Y3Ru2Al9 (Immm), V_Al^× (9-fold site), 42 atoms/cell
functional: r²SCAN
electronic density of states near the Fermi level (within about 0.4 eV): 0.432 states/eV per atom

Ag2HgGeSTe3 (Cm), Se_S, substituted fraction x = 1/4
functional: LDA
remark: doubtful: it includes the strain energy of another functional's geometry
substitution energy: 0.3 eV

ordered In0.75Ga0.25VO4 (C2)
functional: HSE06
avg. distance from In to its 6 NNs: 2.166 Å
avg. distance from Ga to its 6 NNs: 2.067 Å

FrNa2P (Pmmn), Na_i^×, 32-atom supercell, referenced to the pure elements
functional: r²SCAN
formation energy: 1.2 eV

InGa6P2As5 (Imm2), Al_Ga (site 5 of 6), substituted fraction x = 1/12
functional: r2SCAN+D3(BJ)
substitution energy: -0.3 eV

MnTi3C2As2 (P3m1), Mn_As^× (next to 6 Ti), 32-atom supercell, referenced to the pure elements
functional: MACE-MPA-0 (machine-learned potential)
formation energy: 2.0 eV

TiAl3-type TaPd3, Zn_Pd (site 1 of 2), substituted fraction x = 1/27
functional: r²SCAN
unit-cell edge length a: 3.899 Å
unit-cell edge length c: 7.979 Å
mean distance between the dopant and its 12 nearest neighbours: 2.773 Å
change in cell volume per atom: -0.116 %

Hf4NiSi (I422), V_Hf^×, 24 atoms/cell
functional: GGA-PBEsol
electronic density of states near the Fermi level (within about 0.4 eV): 1.046 states/eV per atom

SrMgAg2Zn2 (P-3m1), (11-20) facet, film thickness 6.8 Å
functional: r²SCAN
electron work function: 3.5 eV

FeAuZn (P4/nmm), Mo substituting for Fe, 1 in 8
functional: AM05
remark: doubtful
electronic density of states near the Fermi level (within about 0.4 eV): 0.644 states/eV per atom
spin polarization near EF: -17.11 %
total magnetic moment per cell: 13.99 Bohr magnetons
largest single-site spin moment (m_max): 2.353 Bohr magnetons

AuCoO2 (P6_3/mmc), V_Co^×, 32-atom supercell, referenced to the pure elements
functional: r²SCAN
formation energy: 4.4 eV

AuInBi (P3m1)
functional: MACE-MPA-0 (machine-learned potential)
elastic stiffness coefficient c44: 15.43 GPa
νH: 0.395
speed of sound (longitudinal, polycrystalline): 2.564 km/s
transverse elastic wave velocity in the polycrystal: 1.070 km/s
Debye temperature ΘD from the average sound velocity: 119.6 K

BaPd2Ga (P6_3/mmc)
functional: GGA-PBEsol
formation energy from the elements: -0.7 eV/atom

BeZnSn2As4 (I-42m)
functional: r²SCAN
formation energy from the elements: -0.3 eV/atom

Hf2TaS4Se2 (P-3m1), Te substituting for S (site 1 of 2), 25% Te
functional: HSE06+D3(BJ)
electronic density of states near the Fermi level (within about 0.4 eV): 0.280 states/eV per atom

HfZrAg (P4/nmm)
functional: HSE03
electronic density of states near the Fermi level (within about 0.4 eV): 0.804 states/eV per atom